With ωB97M-V//r²SCAN+rVV10 with a CCSD(T) cluster correction, we obtain for the reaction O-Si(SiCl3)Cl2* + H2O → O-Si(SiCl3)Cl(OH)* + HCl (co-reactant's ligand exchange; following O-H* + Si2Cl6 → O-Si(SiCl3)Cl2* + HCl; the grafted Si is bonded to one O of the surface; SiCl3 = trichlorosilyl) on OH-terminated α-cristobalite SiO2(101), 4.9 single SiOH/nm² (1.63 nm² slab cell) (remark: not checked against measurements) an adsorption energy before reaction, E(adsorbed) − E(separated) of -0.59 eV, a reaction energy from separated reactants to separated products of -0.27 eV, an E(adsorbed products) − E(separated reactants), before desorption of -0.64 eV and a desorption energy E_des (gaseous product) of 0.37 eV. Calculations on the etch step (*Si)3SiF + CF3(g) → (*Si)2SiF(CF3) + *Si• (CF3• breaking the Si-Si back bond) on Si(111) with one F bonded to every outermost Si atom (lateral cell area of 1.15 nm²) with HSE06-D3(BJ)//r²SCAN+rVV10 (remark: not checked against measurements) yield an E_ads of the reactant prior to reaction (more negative = stronger binding) of -0.11 eV and a reaction energy relative to the separated reactants, at the most favorable site found of 0.03 eV.